Calculated properties

B substituting for Ge at the TiGe2(010)/Ge(001) interface (1.24 × 10¹⁴ atoms per square centimeter) was studied in r2SCAN (remark: another sort of site lies lower; the Fermi level reaches a band edge; an idealized interface; this method failed its lab check), where its electron barrier equals 0.31 eV and its hole barrier equals 0.04 eV.
a EuSi2/InGaAs2(001) stack was studied in r2SCAN with HSE06 band edges (remark: this method failed a lab check: a barrier's change between two contacts on one III–V crystal; this method failed a lab check: a barrier's change between two nitrides or other such compounds on Si or Ge), where its electron barrier equals -0.24 eV and its hole barrier equals 0.76 eV.